r²SCAN predicts that Ga₄Mg₅Ge (space group P4/mmm, no. 123) has a ΔHf of -0.11 eV per atom.
r²SCAN predicts that Ga₂Ta₃Hf (space group Fmm2, no. 42) has a Re(ε) at 633 nm of 5.4 and an optical dielectric constant (imaginary part, 633 nm) of 22.
r²SCAN predicts that SnCuPt₆ (space group Fm-3m, no. 225) has a reflectance trough wavelength of 740 nm and a dip reflectance of 62 %.
r²SCAN gives MgCa₂Si₂ (space group P4/mbm, no. 127) a net spin moment of 0.10 μB per atom.
r²SCAN gives TiCdSiO₅ (space group C2/c, no. 15) a V/N of 11.4 Å^3/atom.
r²SCAN+rVV10 predicts that C32H34 (space group P-1) has an electron effective mass at 22° from [111] of 4.2 m₀, an electron effective mass at 22° from [10−1] of 8.7 m₀ and an electron effective mass at 14° from [1−11] of 25 m₀.
r²SCAN gives RhNiLa₂Si₄ (space group Amm2, no. 38) an electronic density of states at the Fermi level N(EF) of 0.50 per eV per atom.
r²SCAN predicts that VTiBa₂S₆ (space group P-3m1, no. 164) has an average on-site plus induced spin moment μs per V of 0.63 μB.